compound; case; functional; remark; result
substitutional rhodium impurity on a host site 0.8 Å below the stepped (10-15) face of ruthenium; -; rev-vdW-DF2; this method missed its lab check on pure metals; "E_sub (Rh replacing Ru, solid Rh and Ru as references) -0.23 eV; E_segr from a like site at 3.9 Å depth to this site (negative if exothermic) -0.21 eV"
Sc_Si in CoSi2(110) (Co/Si-terminated, site depth 3.8 Å); -; RPBE on rescaled rev-vdW-DF2 geometries; the same calculation in rev-vdW-DF2 missed its lab check on pure metals; E_sub (Sc replacing Si, solid Sc and Si as references) 0.31 eV
Ir in place of one Si atom 4.4 Å below the Si-terminated tetragonal MoSi2(112) surface; -; BEEF-vdW on rescaled rev-vdW-DF2 geometries; the same calculation in rev-vdW-DF2 missed its lab check on pure metals; E_sub (Ir replacing Si, solid Ir and Si as references) 2.64 eV
Ga in place of one N atom in the top plane of the TiN(100) surface; Ga relaxes off the site; BEEF-vdW on rescaled rev-vdW-DF2 geometries; "the same calculation in rev-vdW-DF2 missed its lab check on pure metals; run without spin, though it may be magnetic"; "E_subst(Ga_N), chemical potentials μ_Ga = μ(GaH3, gas) − 3/2 μ(H2) and μ_N = μ(NH3, gas) − 3/2 μ(H2) 0.59 eV; E_segr from a like site at 4.3 Å depth to this site (negative if exothermic) -4.50 eV"
single Hf-for-Si substitution 4.6 Å deep in the Si/Ti-terminated C54-TiSi2(131) slab; shortest axis a, longest axis c; BEEF-vdW on rescaled rev-vdW-DF2 geometries; the same calculation in rev-vdW-DF2 missed its lab check on pure metals; E_sub (Hf replacing Si, solid Hf and Si as references) 1.28 eV
hafnium incorporated at one Al lattice site 2.9 Å beneath the NiAl(100) surface (Al-terminated); -; BEEF-vdW on rescaled rev-vdW-DF2 geometries; "the same calculation in rev-vdW-DF2 missed its lab check on pure metals; the clean slab may be magnetic"; E_sub (Hf replacing Al, solid Hf and Al as references) 0.68 eV
Li on Nb's site in amorphous NbN; mean over sites; RPBE on r2SCAN geometries; "not checked against measurements; a learned potential made the glass"; energy of substitution with Li and Nb chemical potentials taken from the bulk elements 0.15 eV
Pd substituting for one Ir atom at a depth of 0.8 Å in Si-terminated IrSi(011); lattice constants ordered b < a < c; rev-vdW-DF2; this method missed its lab check on pure metals; "E_sub (Pd replacing Ir, solid Pd and Ir as references) -0.37 eV; E_segr from a like site at 3.5 Å depth to this site (negative if exothermic) -0.21 eV"
Ni-substituted Ti5Si3(0001) (one Si replaced in the terminating Si/Ti plane); -; rev-vdW-DF2; this method missed its lab check on pure metals; "formation energy of substitutional Ni with respect to elemental solid Si and ferromagnetic bulk Ni 1.41 eV; E_segr from a like site at 5.1 Å depth to this site (negative if exothermic) -0.19 eV"
Pd_Co in CoAl(110) (Al/Co-terminated, site depth 4.1 Å); -; BEEF-vdW on rescaled rev-vdW-DF2 geometries; the same calculation in rev-vdW-DF2 missed its lab check on pure metals; E_sub (Pd from Pd(s), Co to FM Co(s)) -0.04 eV
Zr substituting for one Si atom in the top layer of the Ni/Si-terminated NiSi(010) surface; lattice constants ordered b < a < c; r2SCAN+rVV10 on rescaled rev-vdW-DF2 geometries; the same calculation in rev-vdW-DF2 missed its lab check on pure metals; "E_sub (Zr replacing Si, solid Zr and Si as references) -0.49 eV; E_segr from a like site at 5.0 Å depth to this site (negative if exothermic) -1.48 eV"
Zr_Ti in TiSi(210) (Si/Ti-terminated, site depth 0.4 Å); axis convention b < c < a; r2SCAN+rVV10 on rescaled rev-vdW-DF2 geometries; the same calculation in rev-vdW-DF2 missed its lab check on pure metals; "E_sub (Zr replacing Ti, solid Zr and Ti as references) -0.16 eV; E_segr from a like site at 5.1 Å depth to this site (negative if exothermic) -0.13 eV"
single H-for-W substitution 5.1 Å under the terminating Si plane of tetragonal WSi2(112); H displaced to one side of the vacant site, energy includes forming the vacancy; RPBE on rescaled rev-vdW-DF2 geometries; the same calculation in rev-vdW-DF2 missed its lab check on pure metals; substitution energy of H for W, H from gaseous ½ H2, W returned to solid W 3.37 eV